Computed values

PET-OMat-S (machine-learned potential) predicts that Ta2NbC3 [Immm] (+3.6% shear strain between [100] and [010]) has an energy relative to the unstrained cell of 6.176 meV/atom and a shear stress of 5.002 GPa. SevenNet-0 (machine-learned potential) gives NbTaO₅ [#10] (-1% biaxial strain in the (100) plane) an energy relative to the unstrained cell of 2.223 meV/atom and a mean in-plane stress, positive in tension of -2.787 GPa. GFN1-xTB (tight binding) predicts that Ga2AlP3 [I-4m2] (+0.5% uniaxial strain along [100]) has an energy relative to the unstrained cell of 0.170 meV/atom and a uniaxial stress, positive in tension of 0.495 GPa. PET-OMAD-S (machine-learned potential) gives Hf4Ti3N7 [C2/m] (-1% uniaxial strain along [010]) an energy relative to the unstrained cell of 1.196 meV/atom and a uniaxial stress, positive in tension of -3.637 GPa.